Computed values

Calculations on the reaction H2 → H* + H* (dissociative adsorption) on bare TiN(100) (1.16 nm² cell) with r²SCAN+rVV10 (remark: not checked against measurements) yield an adsorption energy of the reactant before it reacts (negative values mean binding) of -0.17 eV, a reaction energy from separated reactants to product of 0.59 eV and an E(product, best site found) − E(separated reactants) of 0.35 eV.
Calculations on a trivalent silicon defect bonded to three Si atoms near the interface of HfO₂/SiO₂ on Si(001) (0.4 Å into the Si from interface 1, the upper (001) face of Si against SiO2, total charge 0, reaction: Si-H → bare Si + H in a nearby bond) with r²SCAN (remark: one path at one site in one model; the same calculation in HSE06 missed its lab check) yield a forward reaction barrier of 2.42 eV.
Calculations on the reaction Ru(EtCp)2* → Ru(cyclo[C(CH2CH3)CCHCHCH])(EtCp)* + H* on Ru(10-15) with rev-vdW-DF2 (remark: this method puts whole depositions too far uphill) yield a reaction energy relative to isolated adsorbed species, without coadsorbate interactions of -2.31 eV.
Calculations on ordinary Hf–O bond in the vicinity of the interface of amorphous HfO₂ on amorphous InGaZn₄O₇ (0.9 Å into the amorphous HfO2 from interface 1, total charge 0, reaction: Hf-O + H2 → Hf-H + H-O) with r²SCAN+rVV10 (remark: one path at one site in one model; the reactants have a lower arrangement; not checked against measurements) yield a forward reaction barrier of 0.23 eV and a reaction energy (negative = exothermic) of -0.59 eV.
With harmonic transition-state theory on RPBE//rev-vdW-DF2, we obtain for scission of CH₂CH* into C₂H₂* and H* on the (011) face of IrSi terminated by Si (axes b < a < c) a decadic logarithm of the forward rate coefficient in s⁻¹ at 200 °C of 1.7, a decadic logarithm of the forward rate coefficient in s⁻¹ at 300 °C of 3.7, a decadic logarithm of the forward rate coefficient in s⁻¹ at 400 °C of 5.1 and a log10 k_b (s⁻¹ per site, unit coverages) at 300 °C of 5.7.
Calculations on Cu on In's site in bixbyite In2O3 in Ia-3 (charge 0, spin 1, on the In site with 6 O at a mean 2.18 Å, about S6 symmetry, nucleus: Cu with 6 O at 2.05 to 2.06 Å, part of the defect and with the most spin) with HSE06 (remark: transition-metal guests' couplings missed their lab check; much of the isotropic part may be the PAW potential's error; the orbital term is left out, and may be large) yield an isotropic hyperfine coupling constant a_iso for ⁶³Cu of -301 MHz.
With PBE0-D3(BJ)//ωB97X-D3(BJ), we obtain for the gas-phase dissociative electron attachment e⁻ + GaMe(SMe) → Ga(SMe)⁻ + CH3 (remark: not checked against measurements) a thermochemical reaction threshold ΔE(0 K) of 0.85 eV.
Calculations on a Ga atom (neighbours O at 1.80, 1.87 and 1.90 Å; nearest metal Zn at 2.79 Å; 1.58 Å from the defect) at an O vacancy (charge +1; the missing O was bonded to 1 Ga and 3 Zn; nearest metals Zn at 1.4 Å, Ga at 1.6 Å, Ga at 3.2 Å, Zn at 3.2 Å and Ga at 3.6 Å) in a-InGaZnO (In:Ga:Zn = 1:3:2) with r²SCAN (remark: a learned potential made the glass; this form is never the stable one in HSE06) yield a site-projected s spin magnetisation (PAW sphere) of 0.050 electrons, a n_p↑ − n_p↓ within the atomic PAW sphere of 0.082 electrons and a net spin of d character in the atom's projector augmented-wave sphere of 0.016 electrons.